DFT results

Q: What does PBEsol on HSE06 geometries give for an O vacancy with added 2 Cl (charge 0; 0.9 Å into the amorphous InGaZnO4 from the interface; nearest its centre are Al at 1.3 Å, O at 1.3 Å and O at 1.9 Å) in a stack of amorphous Al<sub>2</sub>O<sub>3</sub> on an amorphous InGaZnO<sub>4</sub> substrate (remark: atoms' shifts narrowly missed their lab check; one small model of the interface; includes a wider rearrangement of the stack)?
A: The initial-state O 1s binding-energy shift caused by the defect (one atom 6.0 Å from the defect's centre) is -0.05 eV.

Q: What does PBEsol on HSE06 geometries give for an O vacancy with added N (charge +2; spin moment 1 μB; 0.6 Å into the amorphous InGaZn4O7 from the interface; nearest its centre are N at 0.0 Å, O at 1.3 Å and Ga at 1.9 Å) in a stack of amorphous Al2O3 on amorphous InGaZn4O7 (remark: atoms' shifts narrowly missed their lab check; one small model of the interface; includes a wider rearrangement of the stack)?
A: The initial-state O 1s binding-energy shift caused by the defect (one atom 1.3 Å from the defect's centre) is 2.93 eV, the initial-state Ga 2p binding-energy shift caused by the defect (one atom 1.9 Å from the defect's centre) is -0.12 eV, the initial-state Zn 2p binding-energy shift caused by the defect (one atom 2.0 Å from the defect's centre) is 0.82 eV, the initial-state O 1s binding-energy shift caused by the defect (one atom 2.6 Å from the defect's centre) is 0.04 eV, the initial-state Al 2p binding-energy shift caused by the defect (one atom 2.7 Å from the defect's centre) is 0.53 eV and the initial-state O 1s binding-energy shift caused by the defect (one atom 3.0 Å from the defect's centre, the 3rd highest in value of 3 sorts there) is -0.03 eV.

Task: estimate the PBEsol on HSE06 geometries result for a C dangling bond (backed by three Si) with added NH2 (charge +1; spin moment 1 μB; 0.6 Å into the amorphous SiO2 from the interface at the C face (000-1) of 4H-SiC; nearest its centre are N at 0.1 Å, H at 1.0 Å and H at 1.1 Å) in a stack of SiO2 on the polar faces of 4H-SiC (remark: atoms' shifts narrowly missed their lab check; one small model of the interface).
Answer: initial-state O 1s binding-energy shift caused by the defect (one atom 2.8 Å from the defect's centre) 0.76 eV, initial-state C 1s binding-energy shift caused by the defect (one atom 3.1 Å from the defect's centre) 0.78 eV, initial-state O 1s binding-energy shift caused by the defect (one atom 3.1 Å from the defect's centre) 0.53 eV, initial-state Si 2p binding-energy shift caused by the defect (one atom 3.2 Å from the defect's centre) 0.50 eV, initial-state O 1s binding-energy shift caused by the defect (one atom 3.2 Å from the defect's centre) 0.59 eV and initial-state C 1s binding-energy shift caused by the defect (one atom 3.3 Å from the defect's centre) 0.57 eV

Q: What does PBEsol on HSE06 geometries give for an O vacancy with added NH (charge +6; 0.6 Å into the amorphous In3GaZn2O8 from the interface; nearest its centre are H at 0.5 Å, N at 0.5 Å and O at 1.6 Å) in a stack of amorphous Al<sub>2</sub>O<sub>3</sub> on an amorphous In<sub>3</sub>GaZn<sub>2</sub>O<sub>8</sub> substrate (remark: atoms' shifts narrowly missed their lab check; one small model of the interface; includes a wider rearrangement of the stack; an unsure alignment; atoms move off their sites; the passivant doesn't stay bonded at the defect)?
A: The initial-state O 1s binding-energy shift caused by the defect (mean over 2 atoms 1.6 Å from the defect's centre, the lower in value of 2 sorts there) is 3.45 eV, the initial-state O 1s binding-energy shift caused by the defect (one atom 1.6 Å from the defect's centre, the higher in value of 2 sorts there) is 3.65 eV, the initial-state O 1s binding-energy shift caused by the defect (one atom 2.5 Å from the defect's centre) is 0.22 eV, the initial-state Al 2p binding-energy shift caused by the defect (one atom 3.0 Å from the defect's centre) is 0.78 eV, the initial-state Ga 2p binding-energy shift caused by the defect (one atom 3.0 Å from the defect's centre, the lower in value of 2 sorts there) is 1.58 eV and the initial-state Ga 2p binding-energy shift caused by the defect (one atom 3.0 Å from the defect's centre, the higher in value of 2 sorts there) is 1.66 eV.

Q: What does PBEsol on HSE06 geometries give for a Si dangling bond (backed by two Ge and one O) with B in place of the Si (charge 0; 0.9 Å into the Si0.75Ge0.25 from the Si0.75Ge0.25/SiO2 interface at the channel's lower face; nearest its centre are B at 0.0 Å, O at 1.3 Å and Ge at 2.1 Å) in a stack of HfO<sub>2</sub>/SiO<sub>2</sub> gate stack on Si<sub>0.75</sub>Ge<sub>0.25</sub>(001) biaxially strained to Si (remark: atoms' shifts narrowly missed their lab check; one small model of the interface; the alloy is an ordered stand-in)?
A: The initial-state O 1s binding-energy shift caused by the defect (one atom 1.3 Å from the defect's centre) is 0.62 eV, the initial-state Ge 2p binding-energy shift caused by the defect (mean over 2 atoms 2.1 Å from the defect's centre) is -0.05 eV, the initial-state Si 2p binding-energy shift caused by the defect (one atom 2.8 Å from the defect's centre) is 0.21 eV, the initial-state Si 2p binding-energy shift caused by the defect (one atom 3.2 Å from the defect's centre) is 0.00 eV, the initial-state Si 2p binding-energy shift caused by the defect (one atom 3.4 Å from the defect's centre) is -0.02 eV and the initial-state Si 2p binding-energy shift caused by the defect (mean over 2 atoms 3.8 Å from the defect's centre, the lower in value of 2 sorts there) is -0.04 eV.

Q: What does PBEsol on HSE06 geometries give for an O vacancy (charge +2; 0.9 Å into the amorphous InGaZnO4 from the interface; nearest its centre are O at 2.2 Å, O at 2.2 Å and O at 2.2 Å) in a stack of amorphous HfO<sub>2</sub> on an amorphous InGaZnO<sub>4</sub> substrate (remark: atoms' shifts narrowly missed their lab check; one small model of the interface; includes a wider rearrangement of the stack)?
A: The initial-state O 1s binding-energy shift caused by the defect (one atom 3.4 Å from the defect's centre) is 0.55 eV, the initial-state In 3d binding-energy shift caused by the defect (one atom 3.4 Å from the defect's centre, the lower in value of 2 sorts there) is 0.19 eV, the initial-state In 3d binding-energy shift caused by the defect (one atom 3.4 Å from the defect's centre, the higher in value of 2 sorts there) is 0.47 eV and the initial-state O 1s binding-energy shift caused by the defect (one atom 3.5 Å from the defect's centre) is 0.22 eV.